| Crystal | Symmetry | Theory | Remark | ΔH_f [eV per atom] |
|---|---|---|---|---|
| FeNi2S4 | No. 12 | SevenNet-0 (machine-learned potential) | doubtful: it relaxed to a cell whose proportions differ from the given one's by over 8% | -0.3 |